Computed values

When a C atom (bonded to 3 C and Ru; one of 3 alike) of intact adsorbed (2,4-dimethylpentadienyl)(ethylcyclopentadienyl)ruthenium on Ru(0001) slab with an ordered (2×2) overlayer of O adatoms in threefold hcp positions (¼ monolayer) (coverage 0.99 per nm²) is calculated with RPBE ΔSCF on r²SCAN+rVV10 geometries (remark: not checked against measurements), the core-level C 1s binding-energy shift (relative to C bonded to 3 C and Ru in gaseous Ru(EtCp)(dmpd), 1.42, 1.43, 1.50 and 2.23 Å from its heavy neighbours, after adding the adsorbate-free surface's work function) is 0.24 eV.
We ran r²SCAN ΔSCF on r²SCAN+rVV10 geometries on a C atom (bonded to 3 H and C; one of 3 alike) of intact adsorbed GaEt3 on hydroxylated (-111) surface of monoclinic HfO₂ with 2.3 terminal and 2.3 bridging OH groups per nm² (coverage 0.76 per nm²) (remark: not checked against measurements) and found that its core-level C 1s binding-energy shift (relative to C bonded to 3 H and C in gaseous GaEt3) is -0.88 eV, its initial-state part of the C 1s shift (relative to C bonded to 3 H and C in gaseous GaEt3) is 0.24 eV and its final-state (screening) part of the C 1s shift (relative to C bonded to 3 H and C in gaseous GaEt3) is -1.12 eV.
When a C atom (in C13H17HfO; bonded to 3 H and O) of the adsorbed product of the step O-H* + Hf(MeCp)2Me(OMe) → O-Hf(MeCp)2(OMe)* + CH4 on α-cristobalite SiO₂(101) with 4.9 Q³ silanols/nm² (coverage 0.61 per nm²) is calculated with HSE06 ΔSCF on r²SCAN+rVV10 geometries (remark: not checked against measurements; the product may have lower forms), the core-level C 1s binding-energy shift (relative to C bonded to 3 H and O in gaseous Hf(MeCp)2Me(OMe)) is 0.30 eV.
When a C atom (bonded to 3 C and N) of intact adsorbed tBuNH2 on bare Si(100) slab with p(2×2) dimer buckling (coverage 0.85 per nm²) is calculated with r²SCAN ΔSCF on r²SCAN+rVV10 geometries (remark: not checked against measurements), the core-level C 1s binding-energy shift (relative to C bonded to N and 3 C in gaseous tBuNH2) is 0.55 eV, the initial-state part of the C 1s shift (relative to C bonded to N and 3 C in gaseous tBuNH2) is 2.23 eV and the final-state (screening) part of the C 1s shift (relative to C bonded to N and 3 C in gaseous tBuNH2) is -1.68 eV.
We ran PBEsol ΔSCF on r²SCAN+rVV10 geometries on a C atom (bonded to 2 H, C and Ga; one of 2 alike) of intact adsorbed GaEt3 on clean α-Al₂O₃(0001) slab (coverage 0.73 per nm²) (remark: not checked against measurements; at best metastable, as a reacted form is lower) and found that its core-level C 1s binding-energy shift (relative to C bonded to 2 H, C and Ga in gaseous GaEt3) is -0.30 eV.
When a C atom (bonded to H and 2 C, and to Mo of the surface; C-C 1.43 to 1.45 Å, C-surface Mo 2.20 Å; one of 2 alike) of intact adsorbed pyridine on adsorbate-free Mo(110) (coverage 0.89 per nm²) is calculated with RPBE ΔSCF on r²SCAN+rVV10 geometries (remark: not checked against measurements), the core-level C 1s binding-energy shift (relative to C bonded to H and 2 C in gaseous pyridine, 1.39 and 1.39 Å from its heavy neighbours, after adding the adsorbate-free surface's work function) is -2.18 eV.